Q: What does r2SCAN on r2SCAN+rVV10 geometries give for one CO2 molecule in low-k organosilicate glass (SiCOH) with a 2:3 CH3:Si ratio (Si27C18O45H54 supercell) (remark: not checked against measurements; the glass is a bond-switching model; in some cells one of the path's saddles is unconfirmed, so the barrier may be too low, or a lower path may be missing, or what the saddle joins is unconfirmed, or the top is approximate, as no saddle converged)?
A: The median permeation barrier over 5 cells (highest point on the lowest-barrier path through the glass, relative to the free gas) is 0.26 eV and the migration barrier from the lowest-energy site to the highest saddle point on the most favorable path through the glass, median across 5 simulation cells is 0.36 eV.

Task: estimate the rev-vdW-DF2 on r2SCAN+rVV10 geometries result for one H2O molecule in phosphorus-doped oxide (PSG) with 1 P per 8 Si (Si32P4O74 cell) (passing through a ring of 9 Si, 2 P and 11 O at one periodic cell's bottleneck, centred 1.54 Å from the nearest atom of the undisturbed structure, closest contact 1.61 Å between H of the gas and O of the glass) (remark: not checked against measurements; the glass is a bond-switching model).
Answer: permeation barrier (highest point on the lowest-barrier path through the glass, relative to the free gas) 0.29 eV and activation energy for diffusion, from the most stable site to the top of the easiest path through the glass 0.80 eV

Task: estimate the rev-vdW-DF2 on r2SCAN+rVV10 geometries result for one Ar atom in ordinary-density a-SiO2 constructed with a bond-switching algorithm (at one cell's limiting aperture, a ring window of 7 Si and 7 O atoms, centered 2.22 Å from the closest atom of the undeformed glass, nearest contact Ar–O 2.62 Å) (remark: the same calculation in r2SCAN+rVV10 missed its lab check on average over such films; the glass is a bond-switching model).
Answer: permeation barrier (highest point on the lowest-barrier path through the glass, relative to the free gas) 1.42 eV and activation energy for diffusion, from the most stable site to the top of the easiest path through the glass 1.67 eV

Q: What does PBE0-D3(BJ) on r2SCAN+rVV10 geometries give for one NO molecule in non-crystalline SiOCN with 11 atom % H (represented by Si40O40N18C10H14) (bottleneck of one simulation cell, ring of 7 Si + 2 N + 5 O, centred 1.8 Å from the closest atom of the pristine glass, closest contact N···O 2.40 Å) (remark: not checked against measurements; the glass is a bond-switching model; the search can miss sites where the gas takes an electron or reacts)?
A: The permeation barrier (highest point on the lowest-barrier path through the glass, relative to the free gas) is 1.71 eV and the activation energy for diffusion, from the most stable site to the top of the easiest path through the glass is 2.03 eV.

Q: What does r2SCAN+rVV10 give for one NH3 molecule in hydrogenated amorphous carbon (a-C:H) with 36% H (modelled as C96H54) (at one cell's bottleneck, in a ring of 21 C atoms, centred 1.25 Å from the nearest atom of the undisturbed glass, closest contact H to H 1.65 Å) (remark: not checked against measurements; the glass is a bond-switching model; for the intact gas, which may also react with the glass)?
A: The permeation barrier (highest point on the lowest-barrier path through the glass, relative to the free gas) is 1.30 eV, the activation energy for diffusion, from the most stable site to the top of the easiest path through the glass is 1.88 eV and the zero-point vibrational energy correction to the permeation barrier height is 0.10 eV.

Task: estimate the rev-vdW-DF2 on r2SCAN+rVV10 geometries result for one H2 molecule in amorphous SiO_x (x = 1.75) in a supercell of composition Si40O70 (at one cell's limiting aperture, a ring window of 8 Si and 7 O atoms, centered 2.19 Å from the closest atom of the undeformed glass, nearest contact H–O 2.22 Å) (remark: not checked against measurements; the glass is a bond-switching model).
Answer: permeation barrier (highest point on the lowest-barrier path through the glass, relative to the free gas) 0.45 eV and activation energy for diffusion, from the most stable site to the top of the easiest path through the glass 0.60 eV

Q: What does rev-vdW-DF2 on r2SCAN+rVV10 geometries give for one triplet O2 molecule in hydrogen-free a-SiOC containing 9 at.% carbon (Si42C10O64 cell) (remark: not checked against measurements; the glass is a bond-switching model; the search can miss sites where the gas takes an electron or reacts; in some cells the barrier is only a lower bound for its path)?
A: The median permeation barrier over 5 cells (highest point on the lowest-barrier path through the glass, relative to the free gas) is 0.49 eV and the migration barrier from the lowest-energy site to the highest saddle point on the most favorable path through the glass, median across 5 simulation cells is 0.78 eV.

Q: What does rev-vdW-DF2 on r2SCAN+rVV10 geometries give for one He atom in amorphous Nb2O5 (at one cell's bottleneck, in a ring of 5 Nb and 5 O atoms, centred 2.15 Å from the nearest atom of the undisturbed glass, closest contact He to O 2.26 Å) (remark: not checked against measurements; a learned potential made the glass)?
A: The permeation barrier (highest point on the lowest-barrier path through the glass, relative to the free gas) is 0.39 eV and the activation energy for diffusion, from the most stable site to the top of the easiest path through the glass is 0.41 eV.

Q: What does PBE0-D3(BJ) on r2SCAN+rVV10 geometries give for one CH4 molecule in low-k organosilicate glass (SiCOH) with a 1:3 CH3:Si ratio (Si30C10O55H30 supercell) (closest guest–host pair H···H at 2.12 Å, in one cell's bottleneck centred 1.53 Å from the nearest atom of the glass without the guest) (remark: not checked against measurements; the glass is a bond-switching model; a lower path may be missing)?
A: The permeation barrier (highest point on the lowest-barrier path through the glass, relative to the free gas) is 0.71 eV and the activation energy for diffusion, from the most stable site to the top of the easiest path through the glass is 1.00 eV.

Q: What does r2SCAN+rVV10 give for one NO molecule in hydrogenated amorphous silicon nitride (SiN:H) with 20% H (modelled as Si44N62H26) (at one cell's bottleneck, in a ring of 8 Si and 8 N atoms, centred 1.18 Å from the nearest atom of the undisturbed glass, closest contact N to N 1.94 Å) (remark: not checked against measurements; the glass is a bond-switching model; the search can miss sites where the gas takes an electron or reacts; for the intact gas, which may also react with the glass; the gas is partly an ion, which semilocal DFT favours)?
A: The permeation barrier (highest point on the lowest-barrier path through the glass, relative to the free gas) is 1.29 eV, the activation energy for diffusion, from the most stable site to the top of the easiest path through the glass is 1.46 eV and the zero-point vibrational energy correction to the permeation barrier height is 0.06 eV.

Q: What does r2SCAN+rVV10 give for one H2 molecule in amorphous SiO2 with one OH group per six Si atoms (Si36O75H6 model) (in the ring of 9 Si and 9 O atoms forming one cell's bottleneck, centred 1.98 Å from the nearest atom of the undisturbed network, closest approach 2.04 Å (H to H)) (remark: not checked against measurements; the glass is a bond-switching model)?
A: The permeation barrier (highest point on the lowest-barrier path through the glass, relative to the free gas) is 0.44 eV, the activation energy for diffusion, from the most stable site to the top of the easiest path through the glass is 0.56 eV and the zero-point vibrational energy correction to the permeation barrier height is 0.13 eV.

Q: What does r2SCAN on r2SCAN+rVV10 geometries give for one He atom in amorphous Ga2O3 (at one cell's bottleneck, in a ring of 4 Ga and 4 O atoms, centred 1.59 Å from the nearest atom of the undisturbed glass, closest contact He to O 2.06 Å) (remark: not checked against measurements; a learned potential made the glass)?
A: The permeation barrier (highest point on the lowest-barrier path through the glass, relative to the free gas) is 1.46 eV and the activation energy for diffusion, from the most stable site to the top of the easiest path through the glass is 1.32 eV.

Task: estimate the r2SCAN on r2SCAN+rVV10 geometries result for one Ar atom in amorphous sp²-bonded BN (remark: not checked against measurements; the glass is a bond-switching model; in some cells counted from a lower form of the glass, or one of the path's saddles is unconfirmed, so the barrier may be too low).
Answer: median permeation barrier over 5 cells (highest point on the lowest-barrier path through the glass, relative to the free gas) 3.70 eV and migration barrier from the lowest-energy site to the highest saddle point on the most favorable path through the glass, median across 5 simulation cells 3.71 eV

Task: estimate the r2SCAN on r2SCAN+rVV10 geometries result for one H2O molecule in borophosphosilicate glass with three B and two P to 14 Si (modelled as Si28B6P4O75) (at one cell's bottleneck, in a ring of 5 Si, 1 B, 1 P and 7 O atoms, centred 2.12 Å from the nearest atom of the undisturbed glass, closest contact H to O 1.91 Å) (remark: not checked against measurements; the glass is a bond-switching model; a lower path may be missing).
Answer: permeation barrier (highest point on the lowest-barrier path through the glass, relative to the free gas) 0.20 eV and activation energy for diffusion, from the most stable site to the top of the easiest path through the glass 0.70 eV

Task: estimate the rev-vdW-DF2 on r2SCAN+rVV10 geometries result for one Ne atom in hydrogenated amorphous silicon carbide (SiC:H) with 42% H (modelled as Si40C44H60) (at one cell's bottleneck, in a ring of 9 Si and 9 C atoms, centred 1.67 Å from the nearest atom of the undisturbed glass, closest contact Ne to H 2.05 Å) (remark: not checked against measurements; the glass is a bond-switching model).
Answer: permeation barrier (highest point on the lowest-barrier path through the glass, relative to the free gas) 1.04 eV and activation energy for diffusion, from the most stable site to the top of the easiest path through the glass 1.17 eV

Q: What does r2SCAN on r2SCAN+rVV10 geometries give for one CO molecule in non-crystalline SiBCN with 8 atom % H (represented by Si28B24N54C8H10) (bottleneck ring of one model cell (3 Si, 4 B, 1 C, 6 N), center-to-nearest-atom distance 1.56 Å in the undisturbed glass, minimum contact distance 1.86 Å (O···H)) (remark: not checked against measurements; the glass is a bond-switching model; for the intact gas, which may also react with the glass)?
A: The permeation barrier (highest point on the lowest-barrier path through the glass, relative to the free gas) is 1.98 eV and the activation energy for diffusion, from the most stable site to the top of the easiest path through the glass is 2.14 eV.

Task: estimate the r2SCAN+rVV10 result for one H2O molecule in glassy Si2N2O (passing through a ring of 7 Si, 5 N and 2 O at one periodic cell's bottleneck, centred 1.89 Å from the nearest atom of the undisturbed structure, closest contact 1.29 Å between H of the gas and O of the glass) (remark: not checked against measurements; a learned potential made the glass; for the intact gas, which may also react with the glass).
Answer: permeation barrier (highest point on the lowest-barrier path through the glass, relative to the free gas) 2.77 eV, activation energy for diffusion, from the most stable site to the top of the easiest path through the glass 3.53 eV and zero-point vibrational energy correction to the permeation barrier height 0.11 eV

Task: estimate the PBE0-D3(BJ) on r2SCAN+rVV10 geometries result for one triplet O2 molecule in hydrogenated a-SiCN containing 21 atom % H (Si46N32C26H28 supercell) (one cell's bottleneck, ring composition 8 Si, 4 C, 4 N, center 1.68 Å from the nearest unperturbed host atom, shortest guest–host distance 1.87 Å (O–H)) (remark: not checked against measurements; the glass is a bond-switching model; the search can miss sites where the gas takes an electron or reacts; for the intact gas, which may also react with the glass).
Answer: permeation barrier (highest point on the lowest-barrier path through the glass, relative to the free gas) 1.29 eV and activation energy for diffusion, from the most stable site to the top of the easiest path through the glass 1.53 eV

Task: estimate the rev-vdW-DF2 on r2SCAN+rVV10 geometries result for one Ar atom in F-doped silicon oxide (SiOF) with 7 at.% F (amorphous Si36F8O68 model) (at one supercell's bottleneck, with a closest Ar–F contact of 2.76 Å and its centre 2.44 Å from the nearest atom of the empty host) (remark: not checked against measurements; the glass is a bond-switching model).
Answer: permeation barrier (highest point on the lowest-barrier path through the glass, relative to the free gas) 0.42 eV and activation energy for diffusion, from the most stable site to the top of the easiest path through the glass 0.65 eV

Q: What does PBE0-D3(BJ) on r2SCAN+rVV10 geometries give for one CO2 molecule in organosilicate glass (SiCOH) with one methyl group to each Si (modelled as Si22C22O33H66) (at one cell's bottleneck, centred 1.13 Å from the nearest atom of the undisturbed glass, closest contact O to H 2.30 Å) (remark: not checked against measurements; the glass is a bond-switching model)?
A: The permeation barrier (highest point on the lowest-barrier path through the glass, relative to the free gas) is 0.51 eV and the activation energy for diffusion, from the most stable site to the top of the easiest path through the glass is 0.78 eV.

Task: estimate the r2SCAN+rVV10 result for one Ne atom in hydrogenated a-SiCN containing 39 atom % H (Si36N22C28H54 supercell) (one cell's bottleneck, ring composition 12 Si, 5 C, 7 N, center 1.75 Å from the nearest unperturbed host atom, shortest guest–host distance 2.01 Å (Ne–H)) (remark: not checked against measurements; the glass is a bond-switching model).
Answer: permeation barrier (highest point on the lowest-barrier path through the glass, relative to the free gas) 0.66 eV, activation energy for diffusion, from the most stable site to the top of the easiest path through the glass 0.79 eV and zero-point vibrational energy correction to the permeation barrier height 0.03 eV

Q: What does r2SCAN+rVV10 give for one CO molecule in CH2-bridged OSG (SiCOH) with CH2 at 25% of the bridging sites (modeled as Si32C16O48H32) (at one cell's bottleneck, in a ring of 12 Si, 3 C and 9 O atoms, centred 1.73 Å from the nearest atom of the undisturbed glass, closest contact C to H 2.29 Å) (remark: not checked against measurements; the glass is a bond-switching model)?
A: The permeation barrier (highest point on the lowest-barrier path through the glass, relative to the free gas) is 0.13 eV, the activation energy for diffusion, from the most stable site to the top of the easiest path through the glass is 0.41 eV and the zero-point vibrational energy correction to the permeation barrier height is 0.03 eV.